First-principles data

At the GGA-PBEsol level, the (100) face of MnP-type NiSi (10.2 Å thin film) shows a workfunction of 4.87 eV. Measurements on NiSi (Pnma) find a work function of 4.82 eV.